DFT results

Formula & Space group & Case & Theory & Remark & Result \\
\hline
Q³ α-cristobalite SiO$_2$(101) surface (4.9 SiOH nm⁻²) & - & band of the rock of CH3 bonded to C (the highest in wavenumber of 3 such; 4 modes per cell) at the reacting site after the step O-H* + Mo(NtBu)2(NMe2)2 → O-Mo(NtBu)2(NMe2)* + HNMe2, slab model with a cell area of 1.6 nm² & rev-vdW-DF2 & not checked against measurements; the product may have lower forms & infrared intensity (per cell, field normal to the surface) 18 km/mol \\
the gas-phase dissociation Ti(SiH3)(NMe2)3⁺ (rearranged) → Ti(SiH3)(NMe2)2 + NMe2⁺ (rearranged) & - & - & ωB97M-V//ωB97X-D3(BJ) & not checked against measurements & dissociation energy at 0 K 3.36 eV \\
complex of PtClF$_5$ with SiCl$_3$F formed when PtF$_6$ and SiCl$_4$ exchange ligands in the gas phase & - & in the S = 1 spin state & PBE0-D3(BJ)//ωB97X-D3(BJ) & not checked against measurements; strong spin-orbit coupling is left out & enthalpy at 298 K relative to the separated reactants -148.8 kJ/mol \\
amorphous SiO$_2$ (OH/Si = 1/6, modeled as Si$_{36}$O$_{75}$H$_6$) & - & one Cl2 molecule, at the minimum-energy site of one simulation cell, centre 3.11 Å from the closest atom of the guest-free glass, closest contact Cl···O = 2.66 Å & r²SCAN+rVV10 & not checked against measurements; the glass is a bond-switching model & solution energy (from the free gas, negative if bound) -0.57 eV; zero-point correction to the solution energy 0.03 eV \\
gallium antimonide & F$\bar{4}$3m, #216 & substitutional Be on the Ga site at the Ga-core 90° Shockley partial, Burgers vector 1/6⟨112⟩, line along ⟨110⟩, glide plane (111), core structure: glide set, with the double-period reconstruction, one defect per 17.3 Å of line & r²SCAN & this method missed its lab check in Si; only the best place tried, as it's hardly bound or is repelled; includes the potential of a charged line, which depends on the cell & binding energy to the dislocation (positive if they attract, charge -1) -0.18 eV \\
GaN(10$\bar{1}$0) with one NH$_2$ adsorbed at each top-layer Ga site and one H at each top-layer N site & - & Br atom (no bond to the surface; accepting 5 H bonds from N) of reacted HBr (split into Br (with no bond to the surface) and H (on N)), surface concentration Γ = 1.01 nm⁻² & PBEsol ΔSCF on r²SCAN+rVV10 geometries & its lab check passed, but had no case like this; other products may be lower & core-level Br 3d5/2 binding energy (from the vacuum level of the adsorbate-free surface, calibrated to one measured line) 71.95 eV \\
interstitial oxygen near the Si$_2$N$_2$O/Si(001) heterointerface & - & interface 2, 0.3 Å deep in Si, 2 bonded Si neighbours when charged 0, 2 when charged -2 & r²SCAN & one site in one model; a metastable level in HSE06; its rebonding leaves an atom further out short of a bond; the defect moves or rebonds away from this site; the same calculation in HSE06 missed its lab check & transition level above valence band of Si (-1/-2) 0.24 eV \\
one Sb interstitial in carbon-doped oxide (SiCOH) with a methyl-to-Si ratio of 1/3 & - & E$_F$ at midgap & r²SCAN & not checked against measurements; the glass is a bond-switching model & most stable charge state 0.00 e \\
(001) CuCl$_2$ surface & - & reaction Cu* + 2 Cl* + 2 H(Me2amd)(g) → Cu vacancy + Cu(Me2amd)2(g) + 2 HCl(g) (Me2amd = N,N'-dimethylacetamidinate) at a top Cu atom (originally bonded to 4 Cl), in-plane supercell area: 1.67 nm2 & RPBE//r²SCAN+rVV10 & r2SCAN+rVV10 missed its lab check on which materials etch; a lower magnetic state may exist; its electronic state is in doubt & overall reaction energy per atom removed 2.32 eV \\
surface reaction CH$_3$CH$_2$I_ads → CH$_3$CHI_ads + H_ads on Ir(111) with 7.8 × 10¹⁴ cm⁻² of preadsorbed CO & - & periodic surface cell of 1.03 square nanometres & harmonic transition-state theory on rev-vdW-DF2 & this method missed its lab check on clean surfaces' barriers; the barrier may be too high, as the path starts above the reactants' lowest state; the layer rearranges into a higher form than its reference, and a lower one may exist & log10 of the reaction probability per collision from the gas (300 °C, if the layer doesn't block it) -10.0 \\
reaction Rh(C2H4)2(Cp)* + H* → Rh(C2H4)2* + CpH* on Rh(111) precovered with 12.7 H per nm² & - & periodic surface cell of 1.57 square nanometres & harmonic transition-state theory on optB88-vdW//rev-vdW-DF2 & the same calculation in rev-vdW-DF2 missed its lab check on clean surfaces' barriers; the barrier may be too high, as the path starts above the reactants' lowest state; only an estimate, as no saddle converged; may be too fast, as any rise to the separated fragments isn't counted & log10 of the forward rate constant in s⁻¹ (200 °C, per site at unit coverages) -8.5; log10 of the forward rate constant in s⁻¹ (300 °C, per site at unit coverages) -4.7; log10 of the forward rate constant in s⁻¹ (400 °C, per site at unit coverages) -2.0 \\
cubic Y2O3 & Ia-3 & Cu on Y's site, charge -1, spin 1/2, on the Y site with 6 O at a mean 2.28 Å, about C1 symmetry, nucleus: Y with 6 O at 2.24 to 2.33 Å, 3.57 Å from the atom with the most spin & HSE06 & hardly checked against measurements for such a metal; the isotropic part lacks core polarization & principal ⁸⁹Y hyperfine value (smallest in size) -0.78 MHz; principal ⁸⁹Y hyperfine value (middle in size) -0.90 MHz; principal ⁸⁹Y hyperfine value (largest in size) -1.37 MHz \\